* TaON in Pnma: HSE06 calculated bandgap energy 1.00 eV [expt.: TaON (β): band gap = 2.4 eV]
* Si3O4BrCl3 in C2: r²SCAN calculated bandgap energy 6.01 eV